First-principles data

Si(100)(2×1) with 0.5 ML OH and 0.5 ML H paired on each dimer, with OH confined to one side of the row, P atom (in Cl2P; bonded to 2 Cl, and to Si of the surface) of reacted PCl3 (split into Cl2P (on Si) and Cl (on Si)), coverage 0.85 per nm²; r²SCAN ΔSCF on r²SCAN+rVV10 geometries (remark: not checked against measurements; the surface is metastable, as it has a lower form; other products may be lower; less sure, as electrons probably drifted into a level that the hole pulls down); P 2p3/2 BE shift from P with 3 bonded Cl neighbors in PCl3 vapor: -3.83 eV; electronic relaxation part of the phosphorus 2p3/2 XPS shift, referenced to P attached to 3 Cl in PCl3 vapour: -2.26 eV